Crystal, System, Functional, Remark, "Binding energy of the Ru 3d5/2 photoemission line (zero at the Fermi level, calibrated using one measured line) [eV]", Binding energy offset of the ruthenium 3d5/2 photoemission peak from the substrate's own peak [eV]
Ru(0001)-(2×2) with 0.25 ML of O in hcp sites, "surface Ru atom (bonded to 9 Ru, and to O of the adsorbate; 1.2 Å below the adsorbate-free surface's top heavy atom) beside intact adsorbed (3-aminopropyl)triethoxysilane, θ = 0.57 nm⁻²", RPBE ΔSCF on r2SCAN+rVV10 geometries, "its lab check passed, but had no case like this", 279.60, -0.39